First-principles data

* CdH6IrLi (space group F-43m, No. 216): N12 hole eff. mass (directional harmonic avg.) 0.711 m₀, G_VRH 28.26 GPa, E_Hill 74.15 GPa, single-crystal elastic constant C11 100.8 GPa, single-crystal elastic constant C12 48.23 GPa
* CaHgP2Sr (space group Cmc21, No. 36): DFT (PBEsol) hole eff. mass (directional harmonic avg.) 0.210 m₀, G_VRH 32.50 GPa, E_Hill 80.63 GPa, Poisson's ratio (Hill) 0.241, vL (polycrystal) 4.196 km/s
* S2Se3Sn3Te (space group P1, No. 1): r²SCAN+rVV10 hole eff. mass (directional harmonic avg.) 0.738 m₀
* ordered ZnS0.25Te0.75 (space group P3m1, No. 156): DFT-LDA hole eff. mass (directional harmonic avg.) 0.216 m₀